Benchmark for TaS2 (P-3m1)

Density
- expt.: 7.1 g/cm³ (1s, pycnometry)
- expt.: 7.16 g/cm³ (1s, x-ray)
- calculated, PBE: 6.11 g/cm³